Calculations on Ba3SrU2O9 [C2] with r2SCAN+U yield an atomic volume of 17.3 Å³/atom.
Calculations on YZrRu [P-62m] with DFT (r2SCAN) yield an atomic volume of 21.9 Å³/atom.
Calculations on AuAgPt2Ba6 [R3] with DFT (r2SCAN) yield an atomic volume of 42.1 Å³/atom.
With r2SCAN+rVV10, we obtain for BeRb3Cl5 [I4/mcm] an atomic volume of 27.8 Å³/atom.
With r2SCAN+rVV10, we obtain for Ge3SbSe6 [P21/m] an atomic volume of 25.2 Å³/atom.
Calculations on PdRhBa5 [C2/c] with DFT (r2SCAN) yield an atomic volume of 47.3 Å³/atom.
With DFT (r2SCAN), we obtain for Ag3SeO3F3 [R3] an atomic volume of 13.2 Å³/atom.
With r2SCAN+U+rVV10, we obtain for Fe2EuCl8 [P2/c] an atomic volume of 26.7 Å³/atom.